DFT results

crystal & space group & system & method & remark & result \\
\hline
NaLa$_{2}$FeO$_{6}$ & R-3, No. 148 & cobalt-on-iron substitution, on 1 of 4 sublattice sites & HSE06 & doubtful & computed widest gap in the density of states around E$_{F}$ 2.081 eV \\
ordered Sc$_{0.625}$Al$_{0.375}$N & P4mm, No. 99 & neutral nitrogen-site vacancy (site 5 of 6), 32-atom simulation cell & HSE06 & doubtful & computed widest gap in the density of states around E$_{F}$ 0.784 eV; net μ$_{spin}$ per cell 0.000 μB; largest atomic spin magnetic moment 0.000 μB \\
ordered Mg$_{0.125}$Cd$_{0.875}$O & P3m1, No. 156 & copper-on-cadmium substitution (site 1 of 3), 14.3% Cu-doped & HISS & - & computed widest gap in the density of states around E$_{F}$ 1.985 eV; computed HOMO-LUMO gap 1.985 eV; net μ$_{spin}$ per cell 1 μB; largest atomic spin magnetic moment 0.807 μB \\
MoO$_{2}$Cl$_{2}$ & - & 2D slab & HSEsol & - & computed widest gap in the density of states around E$_{F}$ 3.613 eV; computed HOMO-LUMO gap 3.613 eV \\
Cu2ZnGeTe4 & I-4 & - & HSE06 & doubtful & computed widest gap in the density of states around E$_{F}$ 0.621 eV; computed HOMO-LUMO gap 0.621 eV \\
Cd3Zn2S3Te2 & Cm & - & HSE06 & - & computed widest gap in the density of states around E$_{F}$ 1.484 eV; computed HOMO-LUMO gap 1.484 eV \\
NaSrGaF$_{6}$ & P312, No. 149 & neutral oxygen interstitial, 27-atom simulation cell & HSE06 & - & computed widest gap in the density of states around E$_{F}$ 6.692 eV; computed HOMO-LUMO gap 6.692 eV \\
Cd6HgTe7 & R3m & neutral Te-on-Cd antisite (site 5 of 6), 42-atom cell & HSE06 & - & computed widest gap in the density of states around E$_{F}$ 0.827 eV; computed HOMO-LUMO gap 0.827 eV \\
BaInVF$_{6}$ & P3m1, No. 156 & neutral vanadium self-interstitial, 27-atom simulation cell & B3LYP & - & computed widest gap in the density of states around E$_{F}$ 1.548 eV; computed HOMO-LUMO gap 0.415 eV; net μ$_{spin}$ per cell 11 μB; largest atomic spin magnetic moment 2.320 μB \\
Al$_{6}$Ge$_{5}$ & R-3c, No. 167 & chlorine-on-aluminum substitution, on 1 of 24 sublattice sites & r2SCANh & - & computed widest gap in the density of states around E$_{F}$ 0.524 eV; computed HOMO-LUMO gap 0.524 eV \\
ordered Sc$_{0.625}$In$_{0.375}$N & R3m, No. 160 & - & PBEsol & - & computed widest gap in the density of states around E$_{F}$ 0.703 eV; computed HOMO-LUMO gap 0.703 eV \\
CsNa$_{2}$H$_{2}$F & Immm, No. 71 & neutral sodium-site vacancy, 30-atom simulation cell & r2SCANh & doubtful: the moment doesn't fit the electron count, so bands are partly filled on this k-mesh & computed widest gap in the density of states around E$_{F}$ 3.437 eV; computed HOMO-LUMO gap 0.000 eV; net μ$_{spin}$ per cell 0.750 μB; largest atomic spin magnetic moment 0.061 μB \\